We ran r²SCAN on r²SCAN+rVV10 geometries on the reaction Si-N + HF → Si-F + H-N of one molecule with one Si-N bond in amorphous Si2N2O (mean over 3 typical bonds) (remark: the same calculation in r2SCAN+rVV10 missed its lab check on reaction energies; a learned potential made the glass; many such bonds gave no path; at some sites the attacked bond doesn't fully break) and found that its reaction energy (from the free gas and the empty glass, negative if favourable) is 0.36 eV.